DFT results

formula  case  theory  remark  mean effective coordination number of Lu  mean bond length of Lu [Å]  mean Bader charge of Lu [e]  shortest distance from Lu to Lu [Å]  shortest distance from Lu to O vacancy [Å]  mean change in the bond vectors far from the dopants [Å]
unsupported 6-cation-layer (100) slab cleaved from ferroelectric o-ZrO₂ (Pca21)  polar axis c, 1×2 cell, bare, doped with 2 Lu for Zr and 1 O vacancy per 51 Å² cell, dopants in the outermost cation layer  r²SCAN+rVV10  not checked against measurements; the doped film is only metastable  4.15  2.078  2.05  3.77  2.34  0.01